Relaxed structures from a DFT study of hexafluoroacetylacetone (enol) adsorbed on hydroxylated monoclinic HfO2(001), with 7.6 bridging OH per nm²

They can include metastable forms and reference structures, such as a clean host or a free molecule. Learned potentials proposed many of the starting structures, and made any amorphous part.

A slab (C5F6H18Hf32O74), relaxed in r2SCAN+rVV10 with the first 36 atoms held:
135
Lattice="10.179 0 0 0 10.3684 0 0 0 32" pbc="T T F"
H 3.292 1.962 5
H 8.381 1.962 5.001
H 3.289 7.146 5
H 8.379 7.145 5
O 3.831 1.323 5.473
O 8.92 1.323 5.473
O 3.829 6.508 5.472
O 8.919 6.507 5.472
H 0.565 0.193 5.641
H 5.654 0.192 5.641
H 0.564 5.377 5.64
H 5.653 5.374 5.643
O 4.339 3.885 5.775
O 9.429 3.885 5.775
O 4.34 9.069 5.774
O 9.429 9.069 5.774
O 1.188 0.791 6.1
O 6.277 0.791 6.099
O 1.187 5.975 6.099
O 6.276 5.973 6.1
Hf 2.993 4.966 6.691
Hf 8.083 4.966 6.691
Hf 2.994 10.15 6.691
Hf 8.083 10.15 6.691
Hf 5.069 2.405 6.925
Hf 10.159 2.406 6.925
Hf 5.069 7.59 6.924
Hf 10.158 7.59 6.924
O 1.733 3.438 7.218
O 6.823 3.437 7.218
O 1.733 8.621 7.218
O 6.823 8.621 7.218
O 3.591 1.225 8.029
O 8.681 1.225 8.029
O 3.591 6.409 8.028
O 8.681 6.409 8.028
O 4.035 3.887 8.309
O 9.123 3.886 8.309
O 4.029 9.069 8.326
O 9.127 9.072 8.311
O 0.816 1.647 8.837
O 5.904 1.641 8.834
O 0.812 6.833 8.837
O 5.907 6.827 8.827
Hf 2.466 2.773 9.201
Hf 7.552 2.77 9.2
Hf 2.455 7.96 9.213
Hf 7.552 7.958 9.197
Hf 4.698 0.22 9.66
Hf 9.804 0.214 9.658
Hf 4.697 5.408 9.651
Hf 9.787 5.399 9.65
O 1.3 4.263 9.936
O 6.383 4.26 9.939
O 6.386 9.441 9.943
O 1.316 9.454 9.959
O 3.129 1.33 10.602
O 8.23 1.326 10.597
O 3.128 6.519 10.6
O 8.221 6.517 10.591
O 3.622 3.843 10.866
O 8.704 3.84 10.869
O 3.625 9.04 10.931
O 8.718 9.024 10.87
O 0.369 0.889 11.545
O 5.46 0.91 11.525
O 0.358 6.079 11.527
O 5.451 6.1 11.521
Hf 2.055 4.95 11.81
Hf 7.137 4.942 11.813
Hf 7.143 10.127 11.817
Hf 2.074 10.145 11.865
Hf 9.376 7.58 12.249
Hf 4.292 2.402 12.261
Hf 9.359 2.385 12.262
Hf 4.291 7.583 12.295
O 0.851 3.501 12.603
O 5.946 3.515 12.62
O 0.903 8.651 12.598
O 5.956 8.688 12.618
O 2.74 1.298 13.182
O 7.778 1.268 13.167
O 7.82 6.45 13.155
O 2.7 6.466 13.176
O 8.259 3.933 13.432
O 3.166 3.956 13.419
O 8.276 9.117 13.428
O 3.186 9.149 13.598
O 10.056 1.758 14.231
O 5.027 6.895 14.226
O 4.999 1.772 14.255
O 10.102 6.922 14.251
Hf 1.648 2.743 14.494
Hf 1.641 7.934 14.518
Hf 6.794 7.916 14.516
Hf 6.776 2.763 14.56
Hf 8.811 0.217 14.795
Hf 3.768 5.383 14.772
Hf 8.843 5.375 14.783
Hf 3.805 0.304 14.927
O 0.488 4.399 15.33
O 5.599 4.43 15.301
O 5.552 9.447 15.302
O 0.483 9.582 15.268
H 1.091 10.327 15.541
O 2.188 1.193 15.653
O 7.504 1.322 15.719
O 2.483 6.532 15.733
O 7.51 6.467 15.71
H 1.121 4.992 15.775
H 6.216 5.037 15.76
O 2.953 3.764 15.897
O 8.031 3.854 15.989
O 7.994 9.028 15.99
H 6.054 9.907 15.996
O 2.88 9.002 16.236
H 8.511 3.217 16.525
H 3.374 8.223 16.533
H 8.503 8.41 16.519
H 3.056 3.431 16.792
O 4.503 0.744 17.003
H 2.428 9.462 17.059
F 9.956 1.87 17.74
F 5.869 3.115 17.811
C 4.228 1.424 18.026
O 1.633 10.154 18.021
C 1.808 0.936 18.449
C 3 1.668 18.63
C 5.458 2.131 18.63
F 6.462 1.266 18.776
C 0.489 1.619 18.872
H 2.968 2.46 19.365
F 0.657 2.791 19.498
F 9.927 0.833 19.646
F 5.211 2.686 19.827

A slab (C5F6H18Hf32O74), relaxed in r2SCAN+rVV10 with the first 36 atoms held:
135
Lattice="10.179 0 0 0 10.3684 0 0 0 32" pbc="T T F"
H 3.292 1.962 5
H 8.381 1.962 5.001
H 3.289 7.146 5
H 8.379 7.145 5
O 3.831 1.323 5.473
O 8.92 1.323 5.473
O 3.829 6.508 5.472
O 8.919 6.507 5.472
H 0.565 0.193 5.641
H 5.654 0.192 5.641
H 0.564 5.377 5.64
H 5.653 5.374 5.643
O 4.339 3.885 5.775
O 9.429 3.885 5.775
O 4.34 9.069 5.774
O 9.429 9.069 5.774
O 1.188 0.791 6.1
O 6.277 0.791 6.099
O 1.187 5.975 6.099
O 6.276 5.973 6.1
Hf 2.993 4.966 6.691
Hf 8.083 4.966 6.691
Hf 2.994 10.15 6.691
Hf 8.083 10.15 6.691
Hf 5.069 2.405 6.925
Hf 10.159 2.406 6.925
Hf 5.069 7.59 6.924
Hf 10.158 7.59 6.924
O 1.733 3.438 7.218
O 6.823 3.437 7.218
O 1.733 8.621 7.218
O 6.823 8.621 7.218
O 3.591 1.225 8.029
O 8.681 1.225 8.029
O 3.591 6.409 8.028
O 8.681 6.409 8.028
O 4.036 3.888 8.314
O 9.126 3.89 8.313
O 4.035 9.069 8.305
O 9.124 9.069 8.301
O 5.906 1.642 8.828
O 0.81 1.657 8.841
O 0.806 6.839 8.85
O 5.906 6.823 8.835
Hf 2.46 2.781 9.208
Hf 7.55 2.776 9.198
Hf 7.558 7.948 9.197
Hf 2.466 7.955 9.199
Hf 4.691 0.22 9.648
Hf 9.792 0.21 9.641
Hf 4.702 5.401 9.658
Hf 9.802 5.394 9.671
O 1.319 4.284 9.939
O 6.391 4.267 9.95
O 6.376 9.43 9.935
O 1.31 9.455 9.923
O 3.122 1.328 10.597
O 8.221 1.323 10.578
O 3.13 6.509 10.607
O 8.208 6.507 10.638
O 8.706 9.009 10.845
O 3.634 3.844 10.884
O 8.711 3.84 10.87
O 3.62 9.016 10.868
O 0.346 0.871 11.53
O 5.452 0.908 11.503
O 5.455 6.093 11.543
O 0.346 6.049 11.569
Hf 7.137 4.944 11.832
Hf 2.051 10.124 11.806
Hf 7.149 10.146 11.771
Hf 2.091 4.96 11.856
Hf 9.411 2.409 12.244
Hf 4.284 2.399 12.272
Hf 4.253 7.566 12.28
Hf 9.35 7.562 12.278
O 0.934 3.448 12.552
O 5.995 3.452 12.584
O 0.835 8.661 12.576
O 5.915 8.734 12.649
O 7.827 1.276 13.127
O 2.714 1.279 13.16
O 2.703 6.489 13.19
O 7.72 6.452 13.294
O 8.309 3.96 13.431
O 3.139 9.136 13.413
O 8.25 9.13 13.37
O 3.224 3.982 13.483
O 5.031 1.668 14.215
O 10.091 1.79 14.235
O 4.976 6.967 14.269
O 10 6.956 14.258
Hf 1.716 2.748 14.497
Hf 6.786 2.69 14.479
Hf 1.626 7.926 14.515
Hf 6.698 8.014 14.464
Hf 8.878 0.208 14.709
Hf 3.732 0.178 14.785
Hf 8.854 5.35 14.823
Hf 3.749 5.44 15
O 0.485 4.417 15.148
O 5.594 4.261 15.191
O 0.516 9.632 15.263
O 5.56 9.603 15.378
H 1.1 5.109 15.535
O 2.374 1.24 15.701
O 7.517 1.237 15.689
O 2.143 6.401 15.67
H 1.145 10.27 15.673
H 6.208 10.288 15.665
O 8.056 8.978 15.794
O 7.387 6.44 15.924
O 2.939 8.929 15.934
O 2.838 3.782 15.982
O 8.008 3.794 15.98
H 6.07 4.579 15.974
H 8.496 3.142 16.489
H 3.362 8.307 16.532
H 3.236 3.168 16.604
H 7.755 9.02 16.708
O 4.504 5.973 16.974
F 9.575 5.886 17.122
C 7.288 6.548 17.338
H 5.713 7.601 17.644
O 6.669 7.766 17.679
C 5.231 5.276 17.811
C 8.738 6.651 17.915
F 9.237 7.877 17.91
F 4.55 2.987 18.016
C 6.557 5.413 17.994
C 4.518 4.208 18.64
H 7.068 4.8 18.717
F 3.239 4.511 18.842
F 8.85 6.17 19.146
F 5.097 4.017 19.833

A slab (C5F6H18Hf32O74), relaxed in r2SCAN+rVV10 with the first 36 atoms held:
135
Lattice="10.179 0 0 0 10.3684 0 0 0 32" pbc="T T F"
H 3.292 1.962 5
H 8.381 1.962 5.001
H 3.289 7.146 5
H 8.379 7.145 5
O 3.831 1.323 5.473
O 8.92 1.323 5.473
O 3.829 6.508 5.472
O 8.919 6.507 5.472
H 0.565 0.193 5.641
H 5.654 0.192 5.641
H 0.564 5.377 5.64
H 5.653 5.374 5.643
O 4.339 3.885 5.775
O 9.429 3.885 5.775
O 4.34 9.069 5.774
O 9.429 9.069 5.774
O 1.188 0.791 6.1
O 6.277 0.791 6.099
O 1.187 5.975 6.099
O 6.276 5.973 6.1
Hf 2.993 4.966 6.691
Hf 8.083 4.966 6.691
Hf 2.994 10.15 6.691
Hf 8.083 10.15 6.691
Hf 5.069 2.405 6.925
Hf 10.159 2.406 6.925
Hf 5.069 7.59 6.924
Hf 10.158 7.59 6.924
O 1.733 3.438 7.218
O 6.823 3.437 7.218
O 1.733 8.621 7.218
O 6.823 8.621 7.218
O 3.591 1.225 8.029
O 8.681 1.225 8.029
O 3.591 6.409 8.028
O 8.681 6.409 8.028
O 4.042 3.89 8.308
O 9.122 3.892 8.315
O 4.035 9.069 8.304
O 9.124 9.068 8.3
O 5.902 1.647 8.834
O 0.811 1.655 8.839
O 0.801 6.841 8.849
O 5.908 6.827 8.841
Hf 2.464 2.778 9.197
Hf 7.547 2.782 9.203
Hf 7.562 7.95 9.204
Hf 2.465 7.95 9.194
Hf 4.693 0.215 9.644
Hf 9.792 0.211 9.642
Hf 4.715 5.396 9.662
Hf 9.786 5.401 9.67
O 1.311 4.292 9.912
O 6.383 9.433 9.93
O 1.309 9.451 9.921
O 6.404 4.277 9.96
O 3.127 1.325 10.588
O 8.217 1.326 10.581
O 3.136 6.509 10.602
O 8.198 6.511 10.665
O 8.716 9.004 10.846
O 3.631 3.836 10.857
O 8.712 3.847 10.877
O 3.618 9.014 10.866
O 0.34 0.868 11.525
O 5.452 0.89 11.505
O 0.344 6.059 11.559
O 5.453 6.081 11.566
Hf 2.061 4.94 11.809
Hf 2.042 10.118 11.803
Hf 7.159 10.145 11.768
Hf 7.164 4.956 11.869
Hf 4.296 2.389 12.245
Hf 9.392 2.412 12.251
Hf 4.249 7.568 12.265
Hf 9.364 7.568 12.314
O 0.93 3.421 12.512
O 6.007 3.448 12.559
O 0.843 8.669 12.599
O 5.914 8.718 12.632
O 2.723 1.258 13.142
O 7.811 1.285 13.134
O 2.691 6.45 13.173
O 3.202 3.939 13.412
O 7.732 6.473 13.384
O 3.149 9.113 13.426
O 8.242 9.15 13.352
O 8.325 3.991 13.462
O 5.014 1.727 14.211
O 10.104 1.75 14.214
O 4.965 6.954 14.274
O 10.056 6.965 14.274
Hf 1.711 2.718 14.465
Hf 6.794 2.715 14.465
Hf 6.678 8.023 14.462
Hf 1.664 7.95 14.563
Hf 8.864 0.199 14.723
Hf 3.746 0.202 14.769
Hf 3.709 5.401 14.798
O 0.536 4.386 15.038
Hf 8.889 5.424 14.968
O 5.552 4.331 15.156
O 0.513 9.631 15.302
O 5.582 9.647 15.326
H 6.236 10.318 15.649
O 7.488 1.221 15.68
O 2.416 1.293 15.698
O 2.401 6.516 15.72
O 8.091 8.904 15.741
H 1.136 10.255 15.732
H 1.005 4.847 15.759
H 6.105 4.855 15.757
O 7.949 3.776 15.932
O 2.853 3.845 15.97
O 2.921 9.049 15.979
O 7.168 6.47 16.107
H 3.317 3.209 16.52
H 3.405 8.401 16.494
H 8.286 3.205 16.628
H 8.001 8.7 16.694
O 9.658 5.784 16.909
F 4.873 5.608 17.411
F 5.031 7.769 17.395
C 7.077 6.578 17.507
C 5.584 6.655 17.899
F 10.106 3.173 17.985
C 9.066 5.281 17.959
O 7.56 7.858 17.988
C 7.787 5.522 18.295
H 8.342 7.665 18.518
C 9.912 4.294 18.735
F 0.942 4.787 19.015
H 7.321 5.09 19.166
F 5.411 6.666 19.216
F 9.343 3.901 19.883

A slab (C5F6H18Hf32O74), relaxed in r2SCAN+rVV10 with the first 36 atoms held:
135
Lattice="10.179 0 0 0 10.3684 0 0 0 32" pbc="T T F"
H 3.292 1.962 5
H 8.381 1.962 5.001
H 3.289 7.146 5
H 8.379 7.145 5
O 3.831 1.323 5.473
O 8.92 1.323 5.473
O 3.829 6.508 5.472
O 8.919 6.507 5.472
H 0.565 0.193 5.641
H 5.654 0.192 5.641
H 0.564 5.377 5.64
H 5.653 5.374 5.643
O 4.339 3.885 5.775
O 9.429 3.885 5.775
O 4.34 9.069 5.774
O 9.429 9.069 5.774
O 1.188 0.791 6.1
O 6.277 0.791 6.099
O 1.187 5.975 6.099
O 6.276 5.973 6.1
Hf 2.993 4.966 6.691
Hf 8.083 4.966 6.691
Hf 2.994 10.15 6.691
Hf 8.083 10.15 6.691
Hf 5.069 2.405 6.925
Hf 10.159 2.406 6.925
Hf 5.069 7.59 6.924
Hf 10.158 7.59 6.924
O 1.733 3.438 7.218
O 6.823 3.437 7.218
O 1.733 8.621 7.218
O 6.823 8.621 7.218
O 3.591 1.225 8.029
O 8.681 1.225 8.029
O 3.591 6.409 8.028
O 8.681 6.409 8.028
O 4.032 3.886 8.317
O 9.126 3.888 8.314
O 4.034 9.07 8.308
O 9.124 9.07 8.306
O 0.814 1.647 8.836
O 5.907 1.641 8.827
O 0.814 6.829 8.841
O 5.905 6.824 8.832
Hf 2.46 2.777 9.21
Hf 7.552 2.772 9.199
Hf 2.464 7.957 9.201
Hf 7.553 7.952 9.198
Hf 9.791 0.213 9.646
Hf 4.693 0.222 9.651
Hf 4.697 5.403 9.656
Hf 9.8 5.396 9.665
O 6.386 4.261 9.944
O 1.3 9.444 9.94
O 6.379 9.438 9.94
O 1.308 4.265 9.958
O 3.125 1.329 10.6
O 8.222 1.323 10.586
O 3.127 6.512 10.608
O 8.219 6.509 10.608
O 3.63 3.846 10.895
O 8.712 3.837 10.876
O 3.619 9.022 10.869
O 8.704 9.019 10.86
O 0.362 0.894 11.525
O 5.455 0.92 11.51
O 5.456 6.097 11.525
O 0.356 6.072 11.555
Hf 7.137 4.946 11.815
Hf 2.058 10.133 11.817
Hf 7.144 10.148 11.791
Hf 2.077 4.955 11.857
Hf 4.29 2.405 12.288
Hf 9.406 2.4 12.259
Hf 4.26 7.569 12.273
Hf 9.357 7.573 12.266
O 0.894 3.489 12.611
O 5.985 3.483 12.615
O 0.833 8.688 12.611
O 5.921 8.72 12.632
O 7.826 1.28 13.148
O 2.716 1.292 13.172
O 2.705 6.489 13.197
O 7.761 6.457 13.207
O 8.296 3.946 13.435
O 3.151 9.142 13.417
O 8.243 9.136 13.402
O 3.194 3.983 13.489
O 5.04 1.675 14.223
O 4.998 6.93 14.242
O 10.097 1.763 14.253
O 10.009 6.949 14.263
Hf 6.792 2.701 14.511
Hf 1.708 2.754 14.546
Hf 1.632 7.936 14.53
Hf 6.711 7.992 14.473
Hf 3.749 0.186 14.791
Hf 8.878 0.193 14.753
Hf 8.852 5.348 14.773
Hf 3.728 5.446 14.949
O 5.552 4.272 15.218
O 0.458 4.411 15.272
O 0.512 9.62 15.323
O 5.591 9.593 15.345
H 1.09 5.109 15.617
O 2.379 1.24 15.71
O 7.524 1.234 15.708
O 2.143 6.396 15.681
H 1.156 10.267 15.698
H 6.228 10.255 15.701
O 7.348 6.404 15.794
O 8.087 8.888 15.842
H 6.659 5.728 15.941
O 2.973 8.92 15.901
O 2.864 3.807 16.009
O 7.994 3.837 16
H 5.417 3.963 16.152
H 8.512 3.223 16.527
H 3.365 3.271 16.635
H 3.288 8.438 16.669
H 7.994 8.758 16.788
O 4.554 6.007 16.951
O 5.168 3.07 17.478
F 6.035 8.161 18.018
C 5.05 6.007 18.106
C 5.6 3.61 18.512
F 3.949 8.05 18.593
C 5.137 7.424 18.707
C 5.556 4.968 18.88
F 7.597 2.472 19.025
F 5.744 1.455 19.504
C 6.336 2.649 19.472
H 5.956 5.23 19.847
F 5.489 7.458 19.992
F 6.415 3.107 20.73

A slab (C5F6H18Hf32O74), relaxed in r2SCAN+rVV10 with the first 36 atoms held:
135
Lattice="10.179 0 0 0 10.3684 0 0 0 32" pbc="T T F"
H 3.292 1.962 5
H 8.381 1.962 5.001
H 3.289 7.146 5
H 8.379 7.145 5
O 3.831 1.323 5.473
O 8.92 1.323 5.473
O 3.829 6.508 5.472
O 8.919 6.507 5.472
H 0.565 0.193 5.641
H 5.654 0.192 5.641
H 0.564 5.377 5.64
H 5.653 5.374 5.643
O 4.339 3.885 5.775
O 9.429 3.885 5.775
O 4.34 9.069 5.774
O 9.429 9.069 5.774
O 1.188 0.791 6.1
O 6.277 0.791 6.099
O 1.187 5.975 6.099
O 6.276 5.973 6.1
Hf 2.993 4.966 6.691
Hf 8.083 4.966 6.691
Hf 2.994 10.15 6.691
Hf 8.083 10.15 6.691
Hf 5.069 2.405 6.925
Hf 10.159 2.406 6.925
Hf 5.069 7.59 6.924
Hf 10.158 7.59 6.924
O 1.733 3.438 7.218
O 6.823 3.437 7.218
O 1.733 8.621 7.218
O 6.823 8.621 7.218
O 3.591 1.225 8.029
O 8.681 1.225 8.029
O 3.591 6.409 8.028
O 8.681 6.409 8.028
O 4.035 3.888 8.311
O 9.123 3.888 8.312
O 4.034 9.072 8.311
O 9.123 9.072 8.312
O 0.813 1.646 8.839
O 5.904 1.642 8.835
O 0.812 6.832 8.838
O 5.904 6.827 8.835
Hf 2.464 2.772 9.202
Hf 7.552 2.772 9.202
Hf 2.463 7.955 9.202
Hf 7.552 7.955 9.203
Hf 4.699 0.217 9.655
Hf 9.789 0.216 9.655
Hf 4.701 5.401 9.656
Hf 9.789 5.402 9.655
O 1.304 4.269 9.937
O 6.388 4.259 9.948
O 1.299 9.444 9.945
O 6.386 9.441 9.949
O 3.129 1.326 10.596
O 8.218 1.327 10.597
O 3.129 6.511 10.598
O 8.218 6.511 10.598
O 3.625 3.837 10.873
O 8.712 3.839 10.876
O 3.622 9.022 10.876
O 8.711 9.021 10.876
O 0.354 0.89 11.539
O 5.452 0.903 11.533
O 0.356 6.079 11.542
O 5.451 6.087 11.537
Hf 2.056 4.947 11.815
Hf 7.148 4.95 11.822
Hf 2.054 10.13 11.819
Hf 7.145 10.132 11.821
Hf 4.291 2.4 12.269
Hf 9.376 2.399 12.269
Hf 4.285 7.584 12.274
Hf 9.375 7.585 12.274
O 0.882 3.476 12.59
O 5.956 3.505 12.624
O 0.866 8.68 12.622
O 5.946 8.694 12.63
O 2.718 1.278 13.167
O 7.8 1.283 13.171
O 2.707 6.465 13.174
O 7.802 6.469 13.175
O 3.18 3.949 13.432
O 8.269 3.956 13.441
O 3.17 9.131 13.438
O 8.261 9.136 13.437
O 5 1.76 14.272
O 10.083 1.771 14.269
O 4.988 6.946 14.275
O 10.074 6.96 14.285
Hf 1.682 2.751 14.522
Hf 6.769 2.762 14.541
Hf 1.672 7.946 14.543
Hf 6.764 7.944 14.546
Hf 3.752 0.209 14.791
Hf 8.838 0.216 14.792
Hf 3.747 5.394 14.787
Hf 8.832 5.408 14.804
O 0.523 4.425 15.242
O 5.575 4.401 15.334
O 0.499 9.608 15.302
O 5.575 9.585 15.347
H 1.143 5.09 15.621
O 2.404 1.292 15.711
O 7.479 1.287 15.713
H 6.199 5.043 15.744
O 2.366 6.444 15.719
O 7.432 6.449 15.708
H 1.108 10.209 15.779
H 6.199 10.199 15.788
O 2.936 3.83 15.993
O 8.043 3.826 15.998
O 2.922 9.016 15.987
O 8.027 9.014 15.984
H 8.566 3.12 16.395
H 3.522 3.176 16.386
H 3.442 8.396 16.503
H 8.552 8.395 16.498
F 0.546 7.89 17.627
H 9.485 4.525 17.653
O 9.659 5.506 17.737
O 10.129 2.964 17.883
C 0.672 5.63 18.287
C 1.026 3.259 18.405
F 1.504 0.927 18.541
F 3.205 2.279 18.551
C 1.477 4.597 18.639
C 1.014 7.077 18.584
F 2.328 7.266 18.707
C 1.925 2.118 18.932
H 2.444 4.787 19.078
F 0.434 7.444 19.738
F 1.907 2.154 20.28

A slab (C5F6H18Hf32O74), relaxed in r2SCAN+rVV10 with the first 36 atoms held:
135
Lattice="10.179 0 0 0 10.3684 0 0 0 32" pbc="T T F"
H 3.292 1.962 5
H 8.381 1.962 5.001
H 3.289 7.146 5
H 8.379 7.145 5
O 3.831 1.323 5.473
O 8.92 1.323 5.473
O 3.829 6.508 5.472
O 8.919 6.507 5.472
H 0.565 0.193 5.641
H 5.654 0.192 5.641
H 0.564 5.377 5.64
H 5.653 5.374 5.643
O 4.339 3.885 5.775
O 9.429 3.885 5.775
O 4.34 9.069 5.774
O 9.429 9.069 5.774
O 1.188 0.791 6.1
O 6.277 0.791 6.099
O 1.187 5.975 6.099
O 6.276 5.973 6.1
Hf 2.993 4.966 6.691
Hf 8.083 4.966 6.691
Hf 2.994 10.15 6.691
Hf 8.083 10.15 6.691
Hf 5.069 2.405 6.925
Hf 10.159 2.406 6.925
Hf 5.069 7.59 6.924
Hf 10.158 7.59 6.924
O 1.733 3.438 7.218
O 6.823 3.437 7.218
O 1.733 8.621 7.218
O 6.823 8.621 7.218
O 3.591 1.225 8.029
O 8.681 1.225 8.029
O 3.591 6.409 8.028
O 8.681 6.409 8.028
O 4.037 3.887 8.313
O 9.119 3.887 8.32
O 4.034 9.07 8.309
O 9.124 9.069 8.308
O 0.818 1.642 8.83
O 5.906 1.641 8.825
O 0.813 6.825 8.835
O 5.91 6.82 8.832
Hf 2.464 2.772 9.203
Hf 7.545 2.776 9.207
Hf 2.462 7.953 9.197
Hf 7.555 7.955 9.203
Hf 4.694 0.221 9.649
Hf 9.791 0.217 9.648
Hf 4.711 5.398 9.66
Hf 9.787 5.402 9.661
O 1.296 4.259 9.942
O 1.293 9.438 9.943
O 6.382 9.44 9.939
O 6.388 4.251 9.976
O 3.129 1.327 10.594
O 8.22 1.329 10.592
O 3.135 6.51 10.596
O 8.213 6.511 10.617
O 3.627 3.84 10.877
O 8.708 3.847 10.902
O 3.613 9.027 10.871
O 8.71 9.018 10.866
O 0.358 0.905 11.522
O 5.47 0.931 11.501
O 0.363 6.087 11.532
O 5.464 6.1 11.534
Hf 2.053 4.936 11.819
Hf 2.043 10.126 11.816
Hf 7.154 10.152 11.791
Hf 7.16 4.962 11.863
Hf 4.3 2.396 12.271
Hf 9.382 2.403 12.279
Hf 4.255 7.568 12.257
Hf 9.373 7.571 12.284
O 0.876 3.487 12.607
O 0.839 8.7 12.635
O 5.91 8.731 12.613
O 5.956 3.532 12.663
O 2.726 1.268 13.157
O 7.801 1.294 13.163
O 2.69 6.45 13.163
O 7.793 6.482 13.234
O 3.181 3.933 13.436
O 3.154 9.115 13.437
O 8.238 9.152 13.401
O 8.3 3.969 13.505
O 5.026 1.706 14.228
O 10.11 1.711 14.241
O 4.976 6.94 14.223
O 10.078 6.931 14.261
Hf 1.698 2.724 14.519
Hf 6.776 2.746 14.542
Hf 6.7 8.012 14.458
Hf 1.675 7.929 14.557
Hf 3.749 0.198 14.783
Hf 8.847 0.198 14.776
Hf 3.74 5.385 14.794
Hf 8.873 5.408 14.92
O 0.474 4.308 15.273
O 5.581 9.595 15.349
O 5.487 4.27 15.38
O 0.469 9.555 15.364
O 2.417 1.278 15.712
O 7.497 1.258 15.714
O 7.26 6.446 15.674
O 2.432 6.487 15.71
H 1.093 10.141 15.836
H 6.21 10.219 15.775
H 1.025 4.803 15.905
O 8.024 8.952 15.93
O 2.86 3.841 15.989
O 7.933 3.832 16.047
O 2.924 9.026 15.989
H 5.945 4.592 16.172
H 8.629 8.344 16.367
H 3.38 3.225 16.51
H 3.387 8.393 16.542
H 8.425 3.203 16.581
H 7.071 6.284 16.647
O 9.491 6.083 16.961
O 6.531 5.647 17.921
C 9.567 5.821 18.195
F 1.656 5.177 18.267
F 1.216 7.3 18.419
C 7.228 5.192 18.843
C 0.796 6.077 18.77
C 8.613 5.318 19.069
F 5.856 3.335 19.283
C 6.407 4.405 19.888
H 8.965 5.035 20.049
F 0.853 5.993 20.105
F 5.414 5.157 20.373
F 7.13 3.958 20.922

A slab (C5F6H18Hf32O74), relaxed in r2SCAN+rVV10 with the first 36 atoms held:
135
Lattice="10.179 0 0 0 10.3684 0 0 0 32" pbc="T T F"
H 3.292 1.962 5
H 8.381 1.962 5.001
H 3.289 7.146 5
H 8.379 7.145 5
O 3.831 1.323 5.473
O 8.92 1.323 5.473
O 3.829 6.508 5.472
O 8.919 6.507 5.472
H 0.565 0.193 5.641
H 5.654 0.192 5.641
H 0.564 5.377 5.64
H 5.653 5.374 5.643
O 4.339 3.885 5.775
O 9.429 3.885 5.775
O 4.34 9.069 5.774
O 9.429 9.069 5.774
O 1.188 0.791 6.1
O 6.277 0.791 6.099
O 1.187 5.975 6.099
O 6.276 5.973 6.1
Hf 2.993 4.966 6.691
Hf 8.083 4.966 6.691
Hf 2.994 10.15 6.691
Hf 8.083 10.15 6.691
Hf 5.069 2.405 6.925
Hf 10.159 2.406 6.925
Hf 5.069 7.59 6.924
Hf 10.158 7.59 6.924
O 1.733 3.438 7.218
O 6.823 3.437 7.218
O 1.733 8.621 7.218
O 6.823 8.621 7.218
O 3.591 1.225 8.029
O 8.681 1.225 8.029
O 3.591 6.409 8.028
O 8.681 6.409 8.028
O 4.033 3.886 8.309
O 9.124 3.885 8.308
O 4.037 9.071 8.312
O 9.119 9.072 8.32
O 0.813 1.641 8.836
O 5.91 1.636 8.832
O 0.818 6.826 8.829
O 5.906 6.826 8.825
Hf 2.463 2.769 9.198
Hf 7.555 2.771 9.203
Hf 2.464 7.956 9.202
Hf 7.545 7.961 9.207
Hf 4.694 5.405 9.648
Hf 9.791 5.402 9.648
Hf 4.711 0.214 9.661
Hf 9.787 0.218 9.661
O 1.293 4.254 9.943
O 6.382 4.256 9.938
O 1.296 9.443 9.941
O 6.388 9.436 9.976
O 3.135 1.326 10.597
O 8.214 1.327 10.618
O 3.129 6.511 10.594
O 8.22 6.514 10.591
O 3.613 3.842 10.871
O 8.71 3.834 10.866
O 3.627 9.024 10.877
O 8.708 9.031 10.902
O 0.363 0.903 11.532
O 5.464 0.916 11.534
O 0.358 6.09 11.521
O 5.47 6.116 11.501
Hf 2.043 4.942 11.816
Hf 7.154 4.968 11.791
Hf 2.053 10.12 11.819
Hf 7.16 10.147 11.863
Hf 4.256 2.385 12.257
Hf 9.373 2.387 12.284
Hf 4.3 7.581 12.271
Hf 9.382 7.587 12.278
O 0.839 3.517 12.634
O 5.91 3.547 12.613
O 0.876 8.671 12.607
O 5.956 8.717 12.663
O 2.69 1.266 13.163
O 7.794 1.298 13.234
O 2.726 6.452 13.156
O 7.801 6.478 13.163
O 3.154 3.931 13.437
O 8.239 3.968 13.401
O 3.182 9.117 13.436
O 8.301 9.153 13.505
O 4.976 1.756 14.222
O 5.026 6.891 14.227
O 10.111 6.895 14.24
O 10.078 1.747 14.26
Hf 6.7 2.829 14.457
Hf 1.698 7.909 14.518
Hf 6.777 7.931 14.541
Hf 1.675 2.745 14.557
Hf 3.74 0.201 14.794
Hf 3.749 5.383 14.783
Hf 8.847 5.383 14.776
Hf 8.874 0.224 14.92
O 5.581 4.412 15.348
O 0.473 9.491 15.274
O 0.469 4.371 15.363
O 5.487 9.455 15.38
O 2.433 1.304 15.71
O 7.26 1.262 15.674
O 7.498 6.443 15.714
O 2.417 6.463 15.711
H 1.093 4.957 15.836
H 6.21 5.035 15.774
O 8.024 3.768 15.93
H 1.024 9.984 15.908
O 2.924 3.843 15.989
O 2.86 9.026 15.989
O 7.932 9.018 16.047
H 5.946 9.776 16.172
H 8.629 3.16 16.367
H 3.387 3.21 16.542
H 3.38 8.411 16.511
H 7.072 1.101 16.647
H 8.425 8.389 16.581
O 9.493 0.901 16.96
O 6.533 0.47 17.923
C 9.569 0.644 18.195
F 1.657 10.364 18.267
F 1.222 2.12 18.412
C 7.23 0.019 18.847
C 0.799 0.899 18.767
C 8.615 0.146 19.072
F 5.822 8.56 19.295
C 6.408 9.611 19.898
F 0.859 0.82 20.103
H 8.969 10.236 20.053
F 5.442 0.016 20.405
F 7.137 9.139 20.917
